{"formula": "orthorhombic Th-Fe-Al compound ThFeAl", "sg": "Imma", "xc": "derived from the RPA on the volume (on r2SCAN's orbitals)", "thorium mass per unit volume (RPA) [g cm⁻³]": 6.51}